Computed values

## ZnY2ScC (space group P4/mmm)
OFR2 results
volume per atom: 21.1 Å^3/atom

## Pd2In3 (space group P-3m1), -2% [11-20] uniaxial strain
r²SCAN results
volume per atom: 19.8 Å^3/atom

## MoSi5C6 (space group P3m1)
r2SCAN+D3(BJ) results
volume per atom: 10.7 Å^3/atom

## PtAlGe (space group F-43m)
HSE06 results
volume per atom: 17.3 Å^3/atom